Simulation summary

[PBEsol+DMFT] (11-20) La2RuSi surface (R3m), slab thickness = 4.2 Å: maximum PM-phase persistent d-shell moment = 0.113 μB, largest instantaneous d-shell moment m_inst = 1.485 μB, mass enhancement factor = 1.041
[PBEsol+DMFT] Cd2MnNbO6 (C2) (remark: not the ground state): maximum PM-phase persistent d-shell moment = 3.886 μB, largest instantaneous d-shell moment m_inst = 3.967 μB